With HSE06 on r2SCAN geometries, we obtain for an O atom (bonded to 1 In and 2 Ga; 3.85 Å from the defect) at an O vacancy (charge 0; the missing O was bonded to 1 In, 1 Ga and 2 Zn; nearest metals In at 1.7 Å, Ga at 1.7 Å, Zn at 2.4 Å, Zn at 2.8 Å and In at 3.6 Å) in amorphous InGaZnO4 (remark: such values missed their lab check; a learned potential made the glass) a ¹⁷O quadrupole coupling C_Q (eQV_zz/h) of 5.07 MHz.